First-principles data

In2Au4SbAs in I4/mmm
functional: PET-OMat-S (machine-learned potential)
ΔH_f: -0.05 eV atom⁻¹

Pt4Mg3Al in I4/mmm
functional: r2SCAN+SOC
ΔH_f: -0.94 eV atom⁻¹

Al5As4Sb in I-4
functional: GGA-PBEsol
ΔH_f: -0.36 eV atom⁻¹

ordered Zr₀.₂Ti₀.₈S₂ in P3̄m1
functional: r2SCAN+D3(BJ)
ΔH_f: -1.63 eV atom⁻¹

Ni2P in I4/mcm
functional: HSE
remark: doubtful: it includes the strain energy of another functional's geometry
ΔH_f: -0.34 eV atom⁻¹
experiment: Ni2P (P-62m): formation enthalpy -44 kcal/mol (298 K)

mercurous fluoride (HgF) in I4/mmm
functional: RPA@r2SCAN
ΔH_f: -1.23 eV atom⁻¹
experiment: formation enthalpy -485.34 kJ/mol for Hg2F2 (298 K)

Y₂FeAl₄Ge₂ in I4/mmm
functional: optPBE-vdW
ΔH_f: -0.62 eV atom⁻¹

ordered Cs₀.₇₅Na₀.₂₅Se in Immm
functional: HSE
ΔH_f: -1.01 eV atom⁻¹